First-principles data

[LDA on r2SCAN+rVV10 geometries] Pca2_1 ZrO2 (001) slab in vacuum (6 cation layers), polar axis c, in-plane lattice relaxed, with areas as cut, with 1 × (OH⁻ added on the positive face and H⁺ added on the negative face) per 27 Å² cell (remark: not checked against measurements; sensitive to the arrangement of H): electron potential energy in vacuum outside the positive polar surface minus that outside the negative one = 0.03 eV
[r2SCAN on r2SCAN+rVV10 geometries] Pca2_1 Hf0.5Zr0.5O2 (111) slab in vacuum (5 cation layers), P ∥ c, alternating Hf/Zr planes, 1 H2O(ads) per face and 1 H⁺ moved (P+ face → P− face) per 45 Å² (remark: not checked against measurements; sensitive to the arrangement of H): electron potential energy in vacuum outside the positive polar surface minus that outside the negative one = 0.67 eV
[r2SCAN on r2SCAN+rVV10 geometries] Pca2_1 HfO2 (001) slab in vacuum (2 cation layers), polar c axis, OH⁻ groups added to the positive face and H⁺ ions to the negative face, 1 of each per 26 Å² surface cell (remark: not checked against measurements; sensitive to the arrangement of H): electron potential energy in vacuum outside the positive polar surface minus that outside the negative one = 0.31 eV